splitting of SiH3SiH2* into co-products SiH3* and SiH2* on the (10-15) face of ruthenium by harmonic transition-state theory on RPBE//rev-vdW-DF2 (remark: a lower path, on which other bonds change too, may exist) -> log10 of the backward rate constant in site⁻¹ s⁻¹ at 300 °C and unit coverages 4.3
CH3CH(CH3)O* → CH3C(CH3)O* + H* on C49 TiSi2(021) (Si-terminated, a < c < b setting) by harmonic transition-state theory on rev-vdW-DF2 (remark: this method missed its lab check on barriers; the surface itself rearranges) -> log10 of the backward rate constant in site⁻¹ s⁻¹ at 300 °C and unit coverages 4.5
step in which adsorbed NH3 and adsorbed F react to give adsorbed NH2 and adsorbed HF on Mo(111) by harmonic transition-state theory on rev-vdW-DF2 (remark: this method missed its lab check on barriers) -> log10 of the backward rate constant in site⁻¹ s⁻¹ at 300 °C and unit coverages 11.2
elementary step SiH2Br* → SiH2* + Br* on Si-terminated MoSi2(10-11) (hexagonal phase) by harmonic transition-state theory on RPBE//rev-vdW-DF2 (remark: the surface itself rearranges) -> log10 of the backward rate constant in site⁻¹ s⁻¹ at 300 °C and unit coverages 7.1
HCl* → Cl* + H* on Cl-precovered Rh(111) (4.0 Cl atoms/nm²), 1.01 nm² cell by harmonic transition-state theory on RPBE//rev-vdW-DF2 (remark: the saddle is mainly another motion than the bond's breaking) -> log10 of the backward rate constant in site⁻¹ s⁻¹ at 300 °C and unit coverages 6.7
elementary step *H2O + *O → 2 *OH over Ni(111) by harmonic transition-state theory on r2SCAN+rVV10//rev-vdW-DF2 (remark: the same calculation in rev-vdW-DF2 missed its lab check on barriers) -> log10 of the backward rate constant in site⁻¹ s⁻¹ at 300 °C and unit coverages 6.2
MoO2(NH)Br* → MoO2NBr* + H* on the Mo/N-terminated β-Mo2N(001) surface by harmonic transition-state theory on optB88-vdW//rev-vdW-DF2 (remark: the same calculation in rev-vdW-DF2 missed its lab check on barriers) -> log10 of the backward rate constant in site⁻¹ s⁻¹ at 300 °C and unit coverages 1.5